| compound | functional | E − E_start [eV] |
|---|---|---|
| Si: the Si(001) surface with 1 Ge and 3 O added, and 1 Si removed, structure 4cc4ef | PBEsol | -0.40 |